DFT results

| Crystal | System | Functional | Remark | Minimum Si–Cl bond length [Å] | max. Si-Cl bond distance [Å] | Interatomic distance between bonded Si atoms [Å] | Distance from Si to the nearest surface O atom [Å] | Longest adsorbate–surface Si–O bond [Å] | Height above the topmost non-hydrogen atom of the adsorbate-free surface [Å] |
|---|---|---|---|---|---|---|---|---|---|
| bare α-Al2O3(0001) | Si atom (in Cl5Si2; bonded to 2 Cl and Si, and to 3 O of the surface) of reacted Si2Cl6 (split into Cl5Si2 (on Al and O) and Cl (on Al)), coverage 0.73 per nm² | r²SCAN+rVV10 | other products may be lower | 2.39 | 2.40 | 2.50 | 1.75 | 1.80 | 1.0 |